Simulation summary

Task: estimate the LDA result for vacancy-compensated Sc-doped Pca2₁ ZrO2, Sc on 6.25% of cation sites and vacancies on 1.56% of O sites (stress-free, one quasi-random Zr30Sc2O63 cell, single domain, axis 1 the long one and 3 along the polarization as counted from fluorite) (remark: not checked against measurements).
Answer: elastic tensor component C44 79 GPa, elastic tensor component C55 85 GPa and elastic tensor component C66 118 GPa

Q: What does LDA give for polar orthorhombic (Pca21) Hf0.5Zr0.5O2 with Y on 6.25% of the cation sites and compensating vacancies on 1.56% of the O sites ((001) film at -2% biaxial strain, one quasi-random Hf15Zr15Y2O63 cell, single domain, axis 1 the long one and 3 along the polarization as counted from fluorite) (remark: not checked against measurements)?
A: The elastic tensor component C44 is 87 GPa, the elastic tensor component C55 is 92 GPa and the elastic tensor component C66 is 135 GPa.

Q: What does PBEsol give for charge-compensated Al/Gd co-doped polar orthorhombic HfO2 (Pca2_1) with Al on 3.12% and Gd on 3.12% of cation sites and vacancies on 1.56% of O sites (stress-free, one quasi-random Hf30AlGdO63 cell, single domain, axis 1 the long one and 3 along the polarization as counted from fluorite) (remark: not checked against measurements)?
A: The elastic tensor component C44 is 82 GPa, the elastic tensor component C55 is 77 GPa and the elastic tensor component C66 is 117 GPa.

Q: What does r²SCAN give for vacancy-compensated Nd-doped Pca2₁ HfO2, Nd on 18.8% of cation sites and vacancies on 4.69% of O sites (stress-free, one quasi-random Hf26Nd6O61 cell, single domain, axis 1 the long one and 3 along the polarization as counted from fluorite) (remark: not checked against measurements; the polar phase is strongly distorted)?
A: The elastic tensor component C44 is 75 GPa, the elastic tensor component C55 is 67 GPa and the elastic tensor component C66 is 88 GPa.

Q: What does HSE06 give for charge-compensated La/Ga co-doped polar orthorhombic ZrO2 (Pca2_1) with La on 3.12% and Ga on 3.12% of cation sites and vacancies on 1.56% of O sites (stress-free, one quasi-random Zr30LaGaO63 cell, single domain, axis 1 the long one and 3 along the polarization as counted from fluorite) (remark: not checked against measurements)?
A: The elastic tensor component C44 is 86 GPa, the elastic tensor component C55 is 76 GPa and the elastic tensor component C66 is 107 GPa.

Q: What does PBEsol give for polar orthorhombic (Pca21) HfO2 with Bi on 12.5% of the cation sites and compensating vacancies on 3.12% of the O sites (stress-free, one quasi-random Hf28Bi4O62 cell, single domain, axis 1 the long one and 3 along the polarization as counted from fluorite) (remark: not checked against measurements)?
A: The elastic tensor component C44 is 78 GPa, the elastic tensor component C55 is 49 GPa and the elastic tensor component C66 is 98 GPa.

Q: What does r²SCAN give for polar orthorhombic HfO2 (space group Pca2_1) with 12.5% of the cations replaced by Ga and 12.5% by Nb (stress-free, one quasi-random Hf24Ga4Nb4O64 cell, single domain, axis 1 the long one and 3 along the polarization as counted from fluorite) (remark: not checked against measurements)?
A: The elastic tensor component C44 is 76 GPa, the elastic tensor component C55 is 43 GPa and the elastic tensor component C66 is 88 GPa.

Task: estimate the LDA result for polar orthorhombic (Pca21) Hf0.5Zr0.5O2 with Lu on 6.25% of the cation sites and Ta on 6.25% of the cation sites (stress-free, one quasi-random Hf14Zr14Lu2Ta2O64 cell, single domain, axis 1 the long one and 3 along the polarization as counted from fluorite) (remark: not checked against measurements).
Answer: elastic tensor component C44 90 GPa, elastic tensor component C55 96 GPa and elastic tensor component C66 136 GPa

Task: estimate the LDA result for o-HfO2 (Pca2₁, polar) ((111) film at +2% biaxial strain, single domain, axis 1 the long one and 3 along the polarization as counted from fluorite) (remark: not checked against measurements).
Answer: elastic tensor component C44 90 GPa, elastic tensor component C55 85 GPa and elastic tensor component C66 128 GPa

Q: What does r²SCAN+rVV10 give for vacancy-compensated Ca-doped Pca2₁ Hf0.5Zr0.5O2, Ca on 9.38% of cation sites and vacancies on 4.69% of O sites (stress-free, one quasi-random Zr15Hf14Ca3O61 cell, single domain, axis 1 the long one and 3 along the polarization as counted from fluorite) (remark: not checked against measurements; a more distorted form of the stress-free polar phase is lower)?
A: The elastic tensor component C44 is 65 GPa, the elastic tensor component C55 is 49 GPa and the elastic tensor component C66 is 77 GPa.

Task: estimate the PBEsol result for vacancy-compensated Ba-doped Pca2₁ ZrO2, Ba on 6.25% of cation sites and vacancies on 3.12% of O sites ((001) film at -2% biaxial strain, one quasi-random Zr30Ba2O62 cell, single domain, axis 1 the long one and 3 along the polarization as counted from fluorite) (remark: not checked against measurements).
Answer: elastic tensor component C44 80 GPa, elastic tensor component C55 80 GPa and elastic tensor component C66 109 GPa

Q: What does HSE06 give for polar orthorhombic ZrO2 (space group Pca2_1) with 6.25% of the cations replaced by Sc and 6.25% by V (stress-free, one quasi-random Zr28Sc2V2O64 cell, single domain, axis 1 the long one and 3 along the polarization as counted from fluorite) (remark: not checked against measurements; the polar phase is strongly distorted)?
A: The elastic tensor component C44 is 71 GPa, the elastic tensor component C55 is 40 GPa and the elastic tensor component C66 is 77 GPa.